Task: estimate the r²SCAN result for cubic CoTi7N8 (space group #225).
Answer: bulk modulus 287 GPa

Q: What does r2SCAN+rVV10 give for triclinic La2YB3N6 (space group #2)?
A: The bulk modulus is 134 GPa.

Task: estimate the r²SCAN result for Mn2Co3Al (space group P63/mmc).
Answer: bulk modulus 144 GPa

Task: estimate the r2SCAN+D4 result for trigonal Sb2Po2Se (space group #164).
Answer: bulk modulus 32 GPa

Q: What does r²SCAN give for c-zirconium dioxide?
A: The bulk modulus is 257 GPa.
Experimentally, ZrO2 (cubic, Fm-3m) has a bulk modulus of 239 GPa (film, nanostructure, nanocrystalline, 5-10 nm grains, stabilizer-free, derived from indentation, nanoindentation).

Q: What does r2SCAN+U+rVV10 give for orthorhombic Mn2VI6 (space group #58)?
A: The bulk modulus is 30 GPa.

Task: estimate the r²SCAN result for tetragonal MgBe6C2N2 (space group #115).
Answer: bulk modulus 184 GPa

Task: estimate the r²SCAN result for orthorhombic RhGa3 (space group #63).
Answer: bulk modulus 114 GPa

Q: What does r²SCAN give for W19MoSi4 (space group Pmmm)?
A: The bulk modulus is 297 GPa.

Q: What does r²SCAN give for Hf2Ta4Co6Si (space group R-3m)?
A: The bulk modulus is 228 GPa.

Q: What does r²SCAN give for orthorhombic zirconium(IV) nitride (space group #62)?
A: The bulk modulus is 206 GPa.
As measured, Zr3N4 (cubic (c-Zr3N4), I-43d) has a bulk modulus of 219 GPa.

Task: estimate the r²SCAN result for rhombohedral TiCrB4 (space group #166).
Answer: bulk modulus 248 GPa

Q: What does r2SCAN+rVV10 give for orthorhombic Li2CaB6Te2 (space group #41)?
A: The bulk modulus is 42 GPa.

Task: estimate the PBEsol result for hexagonal HfNbMn4 (space group #186).
Answer: bulk modulus 216 GPa

Task: estimate the r²SCAN result for trigonal V2Mn3Al (space group #164).
Answer: bulk modulus 97 GPa

Task: estimate the r²SCAN result for monoclinic SrAcFe3O7 (space group #4).
Answer: bulk modulus 94 GPa